amorphous Si3N4 surface with 4.3 F/nm² and 4.3 NH/nm², etch step (*N)2(*NH)SiF + HF(g) + NH3(g) → (*N)(*NH)SiF2 + *NH + NH3(g) (HF breaking the Si-N back bond (to *N), with NH3 as the proton's relay), at the Si that starts bonded to F at 1.59, N at 1.69, N at 1.80 and N at 1.84 Å, whose 1.84 Å bond breaks, 1.16 nm² cell / RPBE//r2SCAN+rVV10 (remark: not checked against measurements; one patch of a glass that a learned potential made; one site of one small amorphous model; the surface is metastable, as it has a lower form) / coadsorption energy E_coads of both reactant molecules (negative = bound): -0.77 eV